First-principles data

rev-vdW-DF2 predicts that cyclo[C(CH2)CHCHCHCH] adsorbed on Pt(111) has a smallest bond length between C of the adsorbate and Pt of the surface of 2.12 Å and a length of the longest C-C bond within the adsorbed species of 1.49 Å.